DFT results

We ran r2SCAN+rVV10 on the (010) surface of orthorhombic Sr2MnSb2 (Pnma) (Sr2MnSb2-terminated, with SrSb beneath, from the bulk band edges) and found that its ionization potential is 4.11 eV.
When the (103) surface of tetragonal Ag2CdGeS4 (I-42m) (S-terminated, with Ge beneath, from the bulk band edges) is calculated with DFT-r2SCAN, the electron affinity is 4.90 eV.
We ran r2SCAN+rVV10 on the (001) surface of tetragonal MgInGaTe4 (I-4) (terminated by half a layer of In, with 2 Te beneath, from the bulk band edges) and found that its electron affinity is 3.54 eV.
We ran DD-RSH-CAM on interstitial H in orthorhombic Ba2Nb2O7 (Cmc2_1) and found that its transition level above valence band (+1/0) is 4.29 eV, its transition level below conduction band (+1/0) is 1.16 eV, its transition level above valence band (0/-1) is 4.80 eV and its transition level below conduction band (0/-1) is 0.65 eV.
When a Dy vacancy defect in half-Heusler DyPdBi is calculated with DFT-HSE06 (remark: 4f levels left out), the transition level above valence band (0/-1) is 0.00 eV, the transition level below conduction band (0/-1) is 0.24 eV, the transition level above valence band (-1/-2) is 0.03 eV, the transition level below conduction band (-1/-2) is 0.21 eV, the transition level above valence band (-2/-3) is 0.08 eV and the transition level below conduction band (-2/-3) is 0.16 eV.
When Li at the Be position in clinobarylite (BaBe2Si2O7) is calculated with r2SCAN with HSE06 band edges, the zero phonon line (electron capture at charge 0) is 5.80 eV, the relaxation energy (electron capture at charge 0) is 1.39 eV, the mean phonon energy (electron capture at charge 0) is 78 meV, the lower bound on the Huang Rhys factor (electron capture at charge 0) is 17.8, the classical barrier to nonradiative capture (electron capture at charge 0) is 3.48 eV and the emission peak if radiative (electron capture at charge 0) is 4.40 eV.
When Li at the Mg position in beta-NaFeO2-type MgSnN2 (chemical potentials set by the host's decomposition products) is calculated with r2SCAN with HSE06 band edges (remark: further charges may be stable), the formation energy with Fermi level in mid gap is 2.06 eV.
We ran r2SCAN with HSE06 band edges on Mg at the Cu position in stannite Cu2ZnSiS4 (in the growth regime where the defect forms most readily) (remark: further charges may be stable) and found that its formation energy with Fermi level at valence band top (charge +1) is -0.12 eV and its formation energy with Fermi level at valence band top (charge -1) is 4.88 eV.
When the (100) surface of C15 YNi2 (terminated by half a layer of Y, with 2 Ni beneath) is calculated with DFT-r2SCAN, the outer atoms move out from slab middle (Y) is -0.14 Å.
We ran r2SCAN with HSE06 band edges on Cl at the O position in monoclinic LuBiO3 (C2/c) (Wyckoff position 8f (0.17, 0.46, 0.37), at the chemical potential limit most favorable to the defect) and found that its formation energy with Fermi level in mid gap is 1.65 eV.
When the (100) surface of orthorhombic La2Mo2O7 (Pnnm) (La-terminated, with O beneath and, on the other side, O-terminated, with O beneath) is calculated with DFT-r2SCAN, the mean surface energy is 1.91 J/m² and the mean tensile surface stress averaged over directions is 0.0 N/m.
When Na at the Sn position in tetragonal rutile SnO2 (in the growth regime where the defect forms most readily) is calculated with r2SCAN with HSE06 band edges (remark: further charges may be stable), the formation energy with Fermi level in mid gap is 6.57 eV.
When a neutral O vacancy in Ag3PO4 (P-43n) (O-rich) is calculated with DFT-r2SCAN, the formation energy is 3.29 eV.
We ran DFT-r2SCAN on the (101) surface of orthorhombic La2RhN3 (Immm) (La-terminated, with N beneath) and found that its tensile surface stress averaged over directions is 1.2 N/m.
When a pair made of O at the As position and an As vacancy defect in zinc blende AlAs is calculated with DFT-HSE06 (remark: the host may rearrange around O_As–v_As(0); the host may rearrange around O_As–v_As(-1); O_As–v_As can rearrange into a lower defect), the transition level above valence band (0/-1) is 1.54 eV and the transition level below conduction band (0/-1) is 0.55 eV.
We ran DFT-HSE06 on a pair made of Be at the Al position and Hf at the Al position in wurtzite AlN and found that its binding energy (positive if they attract) (Fermi level at the valence band's top) is 0.19 eV, its binding energy (positive if they attract) (Fermi level at mid-gap) is 0.74 eV, its binding energy (positive if they attract) (Fermi level at the conduction band's bottom) is 0.16 eV and its binding energy (positive if they attract) (between neutral defects) is 4.67 eV.